bare α-quartz SiO2(0001) reconstructed into surface Si–O–Si bridges, etch step (*O)2SiF2 + HF(g) → (*O)SiF3 + *OH (HF breaking the Si-O back bond; once the site has reacted with 2 HF), simulation cell of 1.44 nm²; HSE06-D3(BJ)//r²SCAN+rVV10 (remark: r2SCAN+rVV10 missed its lab check on barriers); energy barrier from the adsorbed reactants to the transition state 0.93 eV; saddle-point energy relative to the separated-reactant asymptote 0.70 eV; Ea (reverse) 0.94 eV